AcSF (P4/nmm, no. 129), S vacancy, in the growth regime where the defect forms most readily
functional: r2SCAN with HSE06 band edges
remark: further charges may be stable
defect formation enthalpy with the Fermi energy at midgap: -1.79 eV

BaSe2 (C2/c, no. 15), (111) surface, Se-terminated, with Ba, Se and Se beneath, from the bulk band edges
functional: r2SCAN+rVV10
ionization potential (IP): 4.7 eV

Cu2.25Ni0.75Pt (Pm-3m, no. 221), random substitutional alloy
functional: r²SCAN
mixing energy: 29.2 meV/atom
interaction parameter Ω: 0.208 eV per shared site
spin magnetisation per atom: 0.19 Bohr magnetons per atom
crystallographic density Dx: 12.83 g cm⁻³
departure of the cell volume from Vegard's law (positive if larger): 0.2 %

BaZnF4 (Cmc2_1, no. 36), self-localized electron
functional: r²SCAN
energy gain upon self-trapping: 0.46 eV
level depth from the CBM (E_CBM − E): 2.93 eV
lattice deformation energy: 2.47 eV
hopping energy barrier E_hop: 0.45 eV

LiCl·H2O (Cmcm), Cl on O's site, in the growth that favours it most
functional: r2SCAN with HSE06 band edges
defect formation enthalpy with the Fermi energy at midgap: 2.91 eV

wurtzite AlN (P63mc), Mn on Al's site
functional: PBE0
E(2+/+) - E_VBM: 1.08 eV
E(+/0) - E_VBM: 1.69 eV
E(0/-) - E_VBM: 2.67 eV
experiment: AlN (P63mc): defect level above the valence band = 2.6 eV (for Mn, deep acceptor, photoionization absorption bands)

anatase TiO2 (I41/amd), Bi on Ti's site, in the growth that favours it most
functional: r2SCAN with HSE06 band edges
E_form at the VBM (q = +1): -0.08 eV
E_form at the VBM (q = 0): 2.54 eV
E_form at the VBM (q = -1): 4.82 eV

BeP2 (C2/c, no. 15), (001) surface, BeP-terminated, with 2 P beneath
functional: r²SCAN
E_surf: 1.5 J/m^2

MgCdGe2As4 (I-4, no. 82), interstitial H, in the growth regime where the defect forms most readily
functional: r2SCAN+rVV10 with HSE06 band edges
defect formation enthalpy with the Fermi energy at midgap: 1.48 eV

Ca2Ga0.5Al1.5O5 (Ima2), random alloy
functional: r²SCAN
mixing energy: 1.0 meV/atom
interaction parameter Ω: 0.025 eV per shared site
crystallographic density Dx: 3.79 g cm⁻³
departure of the cell volume from Vegard's law (positive if larger): -0.1 %

Sc4C3 (I-43d, no. 220), (110) surface, terminated by a half-occupied layer of C, with C and Sc beneath, from the bulk band edges
functional: HSE
ionization potential (IP): 3.7 eV

AgPaCl6 (C2/m, no. 12)
functional: r2SCAN+rVV10
energy above the hull (EAH): 0.0 meV/atom
cohesive energy: 4.04 eV/atom
crystallographic density Dx: 4.18 g cm⁻³
spin-orbit-corrected formation energy per atom: -1.812 eV/atom